Computed values

Crystal & Space group & Theory & Volume per atom [Å3/atom] \\
\hline
TiNb2Si2 & P4/mbm & PET-OMat-S (machine-learned potential) & 15.8 \\